Crystal & Space group & System & Theory & Remark & Net magnetic moment [μB/atom] \\
\hline
rutile manganese dioxide(1 0 0) surface & - & 11.1 Å thick & PW91 & not the ground state & 1.0 \\
TiNiGeV & Pmn21 & (100) surface, 8.4 Å film & optB86b-vdW & - & 0.1 \\
CoFe(11-20) surface & P-6m2, no. 187 & 5.0 Å thick & DFT (r2SCAN) & - & 2.4 \\
diiron boride (Fe2B) & I4/mcm, no. 140 & (1 0 1) face, 4.8 Å thick & DFT (PBEsol) & - & 1.4 \\
ClINi & R3m, no. 160 & 2D slab, thickness of 3 layers & LDA+U & - & 0.7 \\
Ba2O6RuZr & P4/mmm, no. 123 & - & WC & - & 0.2 \\
CoCu2O3 & Pmmn, no. 59 & - & DFT (PBE) & not the ground state & 0.4 \\
Co2CuNi & C2/m, no. 12 & - & DFT (PBEsol) & - & 1.0 \\
TaW & - & (100)-oriented film, t ≈ 8 Å, outermost Ta atoms replaced with V & AM05 & - & 0.3 \\
TiTaO4 & I-4m2 & (100) surface, 7.9 Å film & DFT (PBE) & - & 0.1 \\
O8TaTi2V & P1, no. 1 & - & hybrid DFT (HSE06) & - & 0.2 \\
Co2FeP2W(1 0 0) surface & Pmn2_1, no. 31 & 5.4 Å thick & DFT (PBEsol) & - & 0.1 \\